Computed values

RPBE ΔSCF on r2SCAN+rVV10 geometries run on bare (110)-oriented tantalum surface, surface Ta atom (bonded to 10 Ta, and to F and Mo of the adsorbate; 0.1 Å above the adsorbate-free surface's top heavy atom; one of 2 alike) beside reacted MoF6 (split into F4Mo (on Ta) and 2 × F (on Ta)), adsorption density 0.81 nm⁻² (remark: its lab check passed, but had no case like this; other products may be lower) finished: Ta 4f7/2 core-level binding energy relative to E_F (calibrated against one experimental peak) = 22.10 eV, tantalum 4f7/2 core-electron binding energy shift (ΔCEBE) from the same level in the substrate = 0.53 eV
RPBE ΔSCF on r2SCAN+rVV10 geometries run on bare θ-TaN(0001), ending in Ta, surface Ta atom (bonded to 3 N, and to Cl of the adsorbate; level with the adsorbate-free surface's top heavy atom; one of 6 alike) beside reacted MoCl5 (split into Cl2Mo (on Ta) and 3 × Cl (on Ta)), adsorption density 1.12 nm⁻² (remark: its lab check passed, but had no case like this; the surface is metastable, as it has a lower form; its calibration, in a metal, may not carry over; other products may be lower) finished: Ta 4f7/2 core-level binding energy relative to E_F (calibrated against one experimental peak) = 22.88 eV